{"formula": "baddeleyite-type hafnium(IV) oxide", "case": "Pb(Hf)", "xc": "HSE", "remark": "this charge state isn't settled", "shortest Pb–O bond length, q = +2 [angstrom]": 2.08, "off-center displacement of Pb (charge state +2) [angstrom]": 0.20, "shortest Pb–O bond length, q = 0 [angstrom]": 2.09, "off-center displacement of Pb (charge state 0) [angstrom]": 0.04, "shortest Pb–O bond length, q = -2 [angstrom]": 2.23, "off-center displacement of Pb (charge state -2) [angstrom]": 0.11}